How well do first-principles methods describe Ba2UCrO6 (Fm-3m)?

Lattice constant a. Calculations give 8.24 Å with DFT (PBEsol). Experiment gives 8.297 Å (cubic ordered perovskite).